Simulation summary

compound & symmetry & functional & average Bader volume of K [Å³] & average Bader volume of Sr [Å³] & average Bader volume of Zn [Å³] & average Bader volume of H [Å³] \\
\hline
K$_2$SrZn$_2$H$_8$ & R$\bar{3}$m & r2SCAN meta-GGA & 19.9 & 19.8 & 16.1 & 11.1 \\